Q: What does LAK on r²SCAN geometries give for an O atom (bonded to 1 In and 2 Ga; to 2 In and 1 Ga without the defect; 1.89 Å from the defect) at an O vacancy (charge 0; the missing O was bonded to 3 Ga; nearest metals Ga at 1.5 Å, Ga at 1.6 Å, Ga at 2.6 Å, In at 3.1 Å and Ga at 3.4 Å) in amorphous In-Ga oxide (In:Ga = 1:2) (remark: such values missed their lab check; a learned potential made the glass)?
A: The ¹⁷O quadrupole coupling C_Q (eQV_zz/h) is 5.03 MHz.